DFT results

Calculations on tetragonal LaHfRh2 (space group P4/mmm) with GGA-PBEsol yield a V/N of 19 Å^3/atom.